Computed values

1. In7P5As2 [#119], biaxial ε∥ = +4.5%, (100) plane: PET-OMAD-S (machine-learned potential) strain energy 37.19 meV per atom, avg. in-plane stress (+ = tension) 4.798 GPa
2. CaScAl6 [P4/mmm], -3% biaxial strain in the (001) plane: PET-OMat-S (machine-learned potential) strain energy 17.52 meV per atom, avg. in-plane stress (+ = tension) -5.520 GPa
3. Cu2CdSnTe4 [#121], biaxial ε∥ = +2.4%, (110) plane: PBEsol strain energy 8.721 meV per atom, avg. in-plane stress (+ = tension) 2.042 GPa
4. Ag6Cu [#12], [100]–[010] shear strain: +5.4%: PET-MAD-S 1.6 (machine-learned potential) strain energy 7.072 meV per atom, shear stress 2.545 GPa
5. Mg2GeSiO6 [#9], under uniaxial strain of +2.4% in the [001] direction, other dimensions fixed: PBEsol strain energy 4.075 meV per atom, axial stress under uniaxial loading (tensile positive) 5.495 GPa
6. indium vanadate [#63], biaxial ε∥ = +2%, (001) plane: r2SCAN strain energy 6.168 meV per atom, avg. in-plane stress (+ = tension) 3.632 GPa
7. CuSn2As3 [Cc], +1.5% shear strain between [100] and [010]: PBEsol strain energy 0.534 meV per atom, shear stress 0.453 GPa
8. Hf2Zr2CN3 [#156], biaxial ε∥ = +3%, (0001) plane: MACE-MPA-0 (machine-learned potential) strain energy 37.84 meV per atom, avg. in-plane stress (+ = tension) 15.82 GPa